{"compound": "monoclinic HfO2", "space_group": "P21/c", "system": "Cr on Hf's site, net spin 2 μB at charge 0 and 3 μB at charge -1", "method": "DFT-HSE06", "mass-weighted structural difference ΔQ = (Σ m_i ΔR_i²)^½ between charge states 0 and -1 [amu^½ Å]": 2.17, "maximum atomic displacement between charge states 0 and -1 [Å]": 0.13}
{"compound": "4H-silicon carbide", "system": "Hᵢ-N_C associate, at the k site of C, total magnetic moment 1 μ_B for q = +1 and 0 μ_B for q = 0", "method": "DD-r2SCAN", "remark": "one charge is never the lowest (negative U)", "mass-weighted structural difference ΔQ = (Σ m_i ΔR_i²)^½ between charge states +1 and 0 [amu^½ Å]": 1.19, "maximum atomic displacement between charge states +1 and 0 [Å]": 0.25}